First-principles data

At the r2SCAN level, a N-on-O substitution in monoclinic hafnia in #14 (on O bonded to 3 Hf at 2.08 Å on average, magnetization 0 μB per cell at charge +3 and 1 μB per cell at charge +2, not the lowest-energy form at charge +3) (remark: one charge is never the lowest (negative U); a lower electronic state was found; one charge would lose its carrier to a band; the host also self-traps holes; such energies were too low in their lab check) shows an optical ionization energy (vertical) for hole detrapping from charge +3 of 1.00 eV.